Computed values

When a Ru atom (bonded to 8 C) of intact adsorbed RuCpEt(CO)2 on bare TiN(100) surface (adsorbed at an areal density of 0.86/nm²) is calculated with r2SCAN ΔSCF on r2SCAN+rVV10 geometries (remark: not checked against measurements; less sure for a transition metal in a compound), the core-level Ru 3d5/2 binding-energy shift (relative to Ru bonded to 8 C in gaseous RuCpEt(CO)2, after adding the adsorbate-free surface's work function) is -3.40 eV, the initial-state part of the Ru 3d5/2 shift (relative to Ru bonded to 8 C in gaseous RuCpEt(CO)2, after adding the adsorbate-free surface's work function) is -0.88 eV and the final-state (screening) part of the Ru 3d5/2 shift (relative to Ru bonded to 8 C in gaseous RuCpEt(CO)2, after adding the adsorbate-free surface's work function) is -2.52 eV.